Relaxed structures from a DFT study of interstitial H near the interface of HfO2/SiO2 on Si(001)

They can include metastable forms and reference structures, such as a clean host or a free molecule. Learned potentials proposed many of the starting structures, and made any amorphous part.

A periodic cell (H9Hf66O260Si244, charge -1), relaxed in HSE06:
579
Lattice="10.8885 10.8885 0 -10.8885 10.8885 0 1.0762 -0.3654 37.9438" pbc="T T T"
O -8.031 13.612 0.146
O 2.859 13.611 0.146
O -2.562 8.108 0.2
O -2.564 18.997 0.201
Si -1.421 9.262 0.264
Si -6.854 14.735 0.29
Si 4.035 14.734 0.29
Si -1.421 20.15 0.265
Si 1.6 1.725 0.422
Si 2.012 7.051 0.373
Si -6.78 9.385 0.426
Si 4.11 9.386 0.426
Si 1.601 12.613 0.422
Si 2.009 17.939 0.375
Si -3.681 6.971 0.497
Si -3.681 17.859 0.498
Si -1.708 3.568 0.618
Si -3.379 12.681 0.582
Si 7.509 12.68 0.581
Si -1.708 14.458 0.621
Si 0.249 8.145 1.543
Si 0.247 19.033 1.546
Si -8.057 10.939 1.62
Si 2.833 10.938 1.621
Si 3.029 5.458 1.716
Si -5.25 8.19 1.745
Si 5.638 8.191 1.746
Si -2.402 10.899 1.714
Si 8.485 10.899 1.715
Si -5.215 13.667 1.661
Si 5.675 13.665 1.66
Si 3.029 16.346 1.716
Si -2.574 5.383 1.798
Si -2.575 16.272 1.801
Si 0.105 2.76 1.854
Si 0.106 13.648 1.855
Si -1.096 6.791 2.988
Si -9.359 9.533 2.995
Si 1.53 9.531 2.995
Si -3.852 9.568 3.044
Si 7.036 9.569 3.046
Si -6.617 12.266 2.976
Si 4.274 12.264 2.977
Si -1.099 17.681 2.994
Si 1.562 4.158 3.065
Si -6.544 6.798 3.123
Si 4.344 6.798 3.123
Si 1.562 15.044 3.066
Si -1.102 1.29 3.188
Si -3.962 4.106 3.153
Si -1.102 12.177 3.189
Si -3.963 14.996 3.155
Si -2.539 2.707 4.429
Si 0.214 5.488 4.434
Si -7.975 8.189 4.378
Si -2.477 8.16 4.36
Si 2.913 8.189 4.38
Si -5.257 10.915 4.375
Si 5.632 10.914 4.38
Si -7.96 13.628 4.372
Si -2.539 13.595 4.429
Si 2.931 13.625 4.373
Si 0.214 16.376 4.435
Si -2.482 19.051 4.367
Si -5.243 5.464 4.53
Si -10.631 10.834 4.491
Si 0.259 10.832 4.49
Si -5.245 16.355 4.532
Si -6.602 9.544 5.749
Si -1.155 4.09 5.764
Si 4.25 4.081 5.795
Si -3.823 6.832 5.791
Si 1.567 6.845 5.772
Si -1.151 9.493 5.786
Si 4.286 9.542 5.754
Si -9.282 12.26 5.779
Si -3.909 12.252 5.769
Si 1.608 12.257 5.779
Si 6.983 12.251 5.772
Si -1.157 14.98 5.764
Si 4.254 14.968 5.795
Si -3.831 17.723 5.798
Si 1.568 17.734 5.771
Si -1.151 20.384 5.789
Si 0.212 2.727 7.122
Si 2.908 5.473 7.126
Si -5.219 8.191 7.114
Si 5.661 8.192 7.129
Si -7.936 10.906 7.148
Si -2.528 10.884 7.097
Si 8.362 10.885 7.104
Si -5.252 13.619 7.13
Si 0.214 13.615 7.117
Si 5.638 13.615 7.132
Si 2.911 16.361 7.121
Si -2.495 5.445 7.158
Si 0.207 8.158 7.158
Si 2.953 10.905 7.153
Si -2.495 16.338 7.156
Si 0.206 19.045 7.157
Si -1.17 1.358 8.464
Si -3.888 4.077 8.491
Si 1.558 4.114 8.479
Si -6.583 6.814 8.461
Si -1.144 6.807 8.528
Si 4.291 6.811 8.479
Si -9.314 9.53 8.484
Si -3.864 9.548 8.485
Si 1.569 9.532 8.492
Si 7.029 9.546 8.492
Si -6.576 12.269 8.512
Si -1.181 12.253 8.453
Si 4.315 12.265 8.518
Si -3.893 14.973 8.486
Si 1.557 15.006 8.471
Si -1.145 17.696 8.529
Si 2.949 2.785 9.827
Si -5.244 5.449 9.841
Si 5.647 5.454 9.848
Si -7.923 8.178 9.827
Si 2.952 8.184 9.85
Si 0.158 10.877 9.808
Si 11.053 10.86 9.816
Si -2.537 13.603 9.836
Si 8.346 13.584 9.848
Si 2.949 13.677 9.817
Si 0.211 5.441 9.878
Si -2.525 8.181 9.863
Si 8.365 8.181 9.871
Si -5.195 10.913 9.856
Si 5.695 10.907 9.863
Si 0.213 16.328 9.871
Si 1.543 12.284 11.048
Si 1.561 1.37 11.056
Si -1.203 4.078 11.181
Si -3.904 6.817 11.199
Si 1.585 6.824 11.21
Si 6.993 6.811 11.208
Si -6.536 9.533 11.179
Si -1.191 9.549 11.247
Si 4.355 9.531 11.196
Si -1.221 14.991 11.182
Si 4.312 15 11.249
Si 1.602 17.716 11.178
Si 4.311 4.113 11.253
Si 9.732 9.513 11.258
Si 7.035 12.225 11.288
Si -3.863 12.254 11.262
Si 0.171 2.643 12.416
Si -7.932 10.96 12.393
Si 2.946 10.985 12.362
Si 0.168 13.57 12.412
Si -2.553 5.461 12.551
Si 2.967 5.524 12.602
Si -5.209 8.179 12.614
Si 0.212 8.183 12.557
Si 5.686 8.174 12.629
Si -5.21 13.629 12.631
Si 5.67 13.62 12.623
Si -2.496 16.419 12.572
Si 2.951 16.401 12.581
Si 0.202 18.982 12.56
Si 8.345 10.815 12.695
Si -2.56 10.867 12.682
Si 1.529 4.038 13.684
Si -9.247 9.568 13.702
Si 1.648 9.627 13.718
Si 1.452 15.011 13.708
Si -1.162 6.818 13.905
Si -6.608 12.206 13.897
Si -1.116 12.248 13.906
Si 9.789 12.196 13.914
Si 4.211 12.263 13.874
Si -6.643 6.918 14.022
Si 7.007 15.007 13.995
Si -3.874 15.05 13.957
Si -1.331 17.919 13.98
Si 4.251 6.936 14.052
Si -3.887 9.485 14.126
Si 6.969 9.491 14.149
Si 2.618 2.509 15.041
Si 0.039 5.176 15.037
Si 2.564 13.472 15.023
Si -0.077 16.225 14.982
Si 0.567 0.157 15.14
Si 0.545 11.106 15.136
Si -2.18 13.918 15.146
Si -2.166 2.963 15.156
Si -7.619 8.777 15.183
Si 3.269 8.816 15.186
Si -5.799 10.402 15.2
Si 5.044 10.481 15.151
Si 5.851 5.746 15.303
Si -5.035 5.767 15.284
Si -2.653 7.848 15.439
O 1.573 1.372 15.568
O -1.058 4.085 15.641
O 1.541 12.319 15.575
O -1.09 15.049 15.618
O -3.829 6.767 15.741
O 7.088 6.677 15.801
H 0.819 5.798 16.128
Si 7.59 8.201 16.09
H 0.767 16.767 16.078
O 3.029 3.324 16.387
O 3.042 14.234 16.38
O 0.312 10.282 16.542
O -2.736 13.142 16.478
O 8.168 13.092 16.495
H -5.517 10.827 16.602
H 5.312 10.921 16.55
O 0.336 21.139 16.56
O 5.1 5.333 16.696
O 2.487 8.685 16.659
O 5.141 16.281 16.703
O 2.51 19.546 16.668
O -1.987 8.1 16.933
H 6.587 8.775 17.041
O -1.965 19.02 17.046
Si 1.283 9.391 17.503
Si 1.307 20.249 17.52
Si 2.575 3.388 17.933
Si 2.585 14.287 17.924
O 6.466 14.417 17.916
O -0.846 5.939 17.986
Si -3.02 13.617 17.991
Si 7.864 13.609 17.991
O -4.426 14.415 17.968
O -0.835 16.825 18.025
O 1.059 3.994 18.07
Si 5.299 4.632 18.122
O 1.071 14.889 18.072
Si 5.315 15.531 18.108
Si -1.097 7.528 18.171
O 0.334 8.276 18.192
Si -1.067 18.41 18.232
O 0.372 19.146 18.243
O -1.673 3.5 18.475
O -8.231 12.795 18.546
O 2.661 12.808 18.549
O -1.661 14.379 18.481
O 3.808 4.205 18.627
Si -0.393 4.514 18.628
O 3.825 15.104 18.61
Si -0.381 15.395 18.636
O -8.898 10.261 18.684
O 1.956 10.279 18.679
O -3.372 12.368 18.933
O 7.5 12.388 18.961
O -4.946 5.567 19.286
O 5.916 5.582 19.289
Si -8.82 11.653 19.499
Si 2.058 11.67 19.499
O -1.859 7.769 19.617
O -1.826 18.631 19.683
O 0.563 1.265 19.877
O 0.556 12.174 19.885
O -4.219 10.086 19.97
O 6.684 10.086 19.988
O -0.185 4.745 20.204
Si -3.348 11.444 20.239
O -0.172 15.607 20.219
Si 7.546 11.447 20.255
O -1.762 11.142 20.476
O 9.134 11.149 20.481
Si -4.516 5.193 20.8
Si -4.518 16.088 20.797
O -7.953 11.504 20.851
O 2.924 11.504 20.85
Si -0.482 1.04 21.058
O -3.076 4.543 21.1
Si -0.495 11.928 21.057
O -3.072 15.448 21.09
Si -1.69 7.997 21.214
Hf -4.893 8.804 21.284
Hf 6.001 8.8 21.291
Si -1.684 18.881 21.268
O -5.617 15.062 21.441
O 5.264 15.065 21.44
O -4.525 6.666 21.501
O 6.363 6.666 21.509
O -0.538 8.956 21.629
O -3.829 12.12 21.619
O 7.067 12.121 21.634
O 3.248 5.782 21.676
O 3.236 16.671 21.676
O -0.557 19.865 21.688
Hf -1.178 4.477 21.816
Hf -1.18 15.36 21.82
O -0.845 2.425 21.899
O -6.736 8.247 21.888
O 4.156 8.248 21.903
O -0.859 13.307 21.906
O -3.042 8.56 22.029
O -1.574 6.584 22.062
O 7.84 8.55 22.062
O -1.558 17.469 22.116
O 2.839 3.174 22.171
Si 3.881 4.389 22.196
O 1.559 7.727 22.154
O 2.838 14.061 22.176
Si 3.875 15.28 22.197
O 1.555 18.624 22.159
O 0.198 0.307 22.336
O 0.174 11.183 22.334
Si 3.017 7.208 22.381
Si 3.012 18.101 22.377
O -5.458 10.263 22.572
O 5.428 10.263 22.576
Hf 3.124 11.946 22.759
Hf -7.764 11.951 22.759
Hf 0.7 9.255 23.132
O 0.383 4.821 23.151
O 0.379 15.701 23.156
Hf 0.71 20.153 23.154
Hf -3.316 6.642 23.316
O -8.276 9.986 23.284
O 2.599 9.982 23.282
Hf -3.324 17.523 23.334
Hf -4.313 11.753 23.51
Hf 6.575 11.751 23.518
O -6.008 12.831 23.567
O 4.88 12.831 23.568
O 1.591 1.845 23.738
O 1.584 12.727 23.729
O -4.424 5.021 23.832
O -4.43 15.9 23.838
Hf -0.448 1.568 23.948
O 3.835 4.615 23.853
O -2.039 4.88 23.946
Hf -0.453 12.449 23.949
O 3.835 15.507 23.852
O -5.01 7.617 24.05
O -2.487 12.881 24.005
O 8.408 12.887 24.005
O -2.044 15.759 23.964
O 3.345 18.119 24.049
O 3.342 7.225 24.053
O 5.873 7.612 24.064
Hf -6.439 9.211 24.126
Hf 4.445 9.208 24.125
Hf 1.84 3.853 24.181
Hf 1.838 14.736 24.181
Hf -0.47 6.051 24.726
O 0.569 7.847 24.664
O -0.25 10.629 24.735
O 10.643 10.637 24.738
Hf -0.473 16.94 24.724
O 0.57 18.738 24.674
O -2.17 7.451 24.779
O -2.173 18.338 24.791
O -4.667 10.171 24.889
O 6.218 10.169 24.895
Hf 5.034 5.927 25.002
Hf -3.395 14.505 25.024
Hf 7.497 14.51 25.017
Hf 5.038 16.821 24.994
O -7.175 11.232 25.086
O 3.711 11.232 25.08
O 0.111 3.082 25.264
O 0.112 13.963 25.265
O 1.367 5.502 25.459
O -4.324 12.579 25.522
O 6.569 12.582 25.522
O 1.368 16.39 25.455
Hf -6.36 13.087 25.705
Hf 4.531 13.088 25.702
O 2.709 3.028 25.9
O 2.71 13.911 25.898
O -5.311 14.907 25.948
O 5.581 14.909 25.938
Hf 2.151 7.333 26.014
O -7.182 8.787 26.028
O 3.705 8.788 26.028
Hf 2.154 18.218 26.015
O -4.197 6.285 26.336
O 6.692 6.28 26.34
O 3.745 6.038 26.516
O -2.28 9.779 26.519
O 8.611 9.781 26.522
O 3.749 16.925 26.512
O -1.109 6.012 26.604
O -1.103 16.9 26.607
Hf -4.06 10.661 26.748
Hf -2.591 7.593 26.779
Hf 8.298 7.591 26.786
Hf -0.361 10.441 26.79
Hf 10.529 10.444 26.793
Hf 6.829 10.659 26.751
O 1.459 0.788 26.867
O -2.907 3.768 26.914
O 1.279 9.135 26.877
Hf -7.866 10.483 26.918
Hf 3.021 10.484 26.914
O 1.456 11.674 26.864
O -2.909 14.653 26.92
O 1.281 20.025 26.879
O -0.962 12.356 27.05
O -0.958 1.471 27.051
Hf 0.936 2.725 27.163
Hf 0.935 13.611 27.163
O -6.199 11.81 27.357
O 4.69 11.808 27.352
O -4.388 8.846 27.564
O 6.504 8.843 27.566
Hf -4.381 4.932 27.9
Hf -4.382 15.818 27.906
O -0.916 7.946 28.02
O -0.915 18.834 28.025
O 1.937 6.915 28.071
O 1.94 17.802 28.07
O -0.506 3.929 28.204
O -3.631 12.041 28.182
O 7.258 12.044 28.181
O -0.505 14.813 28.205
O 2.236 3.8 28.326
O 2.237 14.687 28.325
Hf -2.018 13.397 28.385
Hf 8.87 13.401 28.383
Hf 3.376 5.482 28.5
O -2.866 6.187 28.548
O -5.986 14.59 28.489
O 4.904 14.589 28.479
Hf 3.378 16.369 28.497
O -2.864 17.072 28.552
Hf -0.934 5.872 28.745
Hf -0.931 16.758 28.746
O -5.674 6.416 28.849
O 5.214 6.416 28.851
O -8.114 9.726 28.882
O 2.773 9.728 28.879
O -0.269 10.339 28.871
O 10.621 10.34 28.872
Hf 0.829 8.523 28.978
Hf 0.83 19.41 28.979
Hf -5.297 12.781 29.206
Hf 5.591 12.783 29.203
O 0.919 1.882 29.366
Hf -5.122 8.353 29.393
Hf 5.765 8.353 29.394
O 0.918 12.768 29.365
O -3.593 14.363 29.416
O 7.295 14.366 29.413
O -5.486 10.504 29.658
O 5.401 10.503 29.655
O -7.163 12.41 29.904
O 3.725 12.411 29.901
O 0.172 6.948 30.112
O 0.176 17.833 30.113
Hf 2.353 2.985 30.207
Hf 2.352 13.873 30.207
O -1.624 12.766 30.272
O 9.264 12.768 30.27
O 2.889 5.119 30.382
O -3.514 8.231 30.379
O 7.375 8.231 30.379
O 2.891 16.006 30.38
Hf -7.282 10.382 30.532
Hf 3.606 10.382 30.529
Hf 0.001 11.383 30.585
Hf 10.89 11.385 30.586
O -1.346 4.653 30.764
O -1.346 15.54 30.766
O -6.471 8.5 30.903
O 4.416 8.5 30.903
O 0.901 9.368 30.885
O 0.9 20.256 30.886
O 5.853 13.39 31.247
O -5.035 13.387 31.25
Hf -2.962 14.137 31.405
Hf 7.926 14.138 31.402
O 1.94 0.854 31.609
O 1.941 11.744 31.608
O 1.065 3.694 31.672
O 1.065 14.583 31.671
Si -3.173 8.418 31.944
Si 7.715 8.417 31.944
Si -0.304 4.502 31.978
Si -0.304 15.39 31.979
O 3.513 3.399 32.064
O -3.816 4.93 32.093
Hf 0.274 7.872 32.142
O 3.512 14.286 32.064
O -3.816 15.817 32.095
Hf 0.274 18.76 32.143
O -1.715 7.854 32.194
O -1.714 18.742 32.193
O 2.402 7.222 32.261
O -3.419 9.96 32.331
O 7.47 9.96 32.33
O -1.008 10.993 32.281
O 9.88 10.996 32.28
O 2.403 18.111 32.26
Hf 2.519 5.197 32.465
Si -6.061 13.491 32.517
Si 4.828 13.492 32.515
Hf 2.519 16.085 32.464
O 0.357 5.821 32.617
O -3.069 12.603 32.637
O 7.818 12.604 32.635
O 0.357 16.709 32.618
O -7.681 9.847 32.704
O 3.208 9.848 32.703
O -4.375 7.597 32.762
O 6.514 7.597 32.762
Si -2.474 11.145 32.934
Si 8.414 11.146 32.933
O -6.645 12.013 32.878
O 4.245 12.013 32.877
O 4.736 5.964 32.953
Hf -6.828 7.963 32.965
Hf 4.059 7.964 32.965
Si -8.153 11.368 32.999
Si 2.737 11.369 32.997
O 4.737 16.852 32.953
O -1.107 3.598 33.093
Si -4.504 5.949 33.103
Si 6.384 5.949 33.104
O -1.106 14.486 33.094
O 0.293 8.718 33.934
O -5.461 14.195 33.856
O 5.428 14.195 33.855
O 0.293 19.606 33.934
O 1.916 0.785 34.317
O 1.917 11.675 34.316
O 2.445 5.221 34.423
O 2.446 16.109 34.422
O -3.698 5.847 34.515
O -3.698 16.736 34.516
O -2.621 10.964 34.556
O 8.267 10.965 34.554
Si -0.898 3.44 34.752
O 3.42 7.634 34.819
Si -0.898 14.328 34.754
O 3.421 18.522 34.819
O 0.625 2.884 35.097
O 0.625 13.772 35.099
O -1.626 7.46 35.25
O 3.486 2.524 35.337
O -1.258 4.91 35.303
O -2.09 13.395 35.269
O 3.486 13.413 35.337
O 8.798 13.396 35.267
O -1.259 15.798 35.304
O -1.626 18.348 35.251
Si 2.449 6.471 35.444
Si -0.135 8.14 35.368
Si -5.778 13.675 35.385
Si 5.11 13.676 35.384
Si 2.45 17.359 35.444
Si -0.135 19.028 35.369
Si 1.956 1.948 35.458
Si -2.405 6.062 35.487
O -4.685 12.458 35.52
O 6.204 12.459 35.52
Si 1.957 12.836 35.458
Si -2.405 16.95 35.488
Si -3.073 12.134 35.572
Si 7.815 12.135 35.571
O 0.942 6.992 35.726
O 0.942 17.88 35.725
O -0.086 9.217 36.611
O -5.455 14.678 36.628
O 5.434 14.678 36.628
O -0.085 20.104 36.612
O 1.872 1.25 36.914
O 2.871 5.906 36.906
O 1.873 12.137 36.913
O 2.87 16.795 36.906
O -3.031 6.002 36.98
O -3.031 16.891 36.982
O -2.74 11.681 37.072
O 8.149 11.681 37.071
H -0.159 3.622 37.227
H -5.06 9.592 37.157
H 5.831 9.594 37.158
H -0.159 14.513 37.23
O -6.789 7.891 37.895
O 4.103 7.891 37.892
